Computed values

Calculations on N$_2$H$_4$* → 2 NH$_2$* on CH$_2$CHCH$_2$-precovered Rh(211) (2.8 CH$_2$CHCH$_2$/nm²) (1.07 nm² cell) with harmonic transition-state theory on optB88-vdW//rev-vdW-DF2 (remark: the same calculation in rev-vdW-DF2 missed its lab check on clean surfaces' barriers; any barrier to entering the layer is left out) yield a log10 of the reactive sticking probability at 300 °C, assuming no blocking by the layer of 0.0. With harmonic transition-state theory on r2SCAN+rVV10//rev-vdW-DF2, we obtain for BH$_3$* decomposition to BH$_2$* and H* on the (321) face of molybdenum carrying 1.8 acetylacetonate groups per square nanometer (1.67 nm² cell, acac: acetylacetonate) (remark: the same calculation in rev-vdW-DF2 missed its lab check on clean surfaces' barriers; the layer has a lower arrangement that the search missed; any barrier to entering the layer is left out) a log10 of the reactive sticking probability at 300 °C, assuming no blocking by the layer of 0.0. Calculations on the reaction Ru(Me-amd)2(CO)2* → Ru(CH3NC(CH3)NCH2)(Me-amd)(CO)2* + H* on Ru(10-15) precovered with 5.9 Si per nm² (1.69 nm² cell, Me-amd: N,N'-dimethylacetamidinate) with harmonic transition-state theory on optB88-vdW//rev-vdW-DF2 (remark: the same calculation in rev-vdW-DF2 missed its lab check on clean surfaces' barriers; may be too fast, as any rise to the separated fragments isn't counted) yield a log₁₀ of the surface reaction probability per collision from the gas phase at 300 °C of 0.0.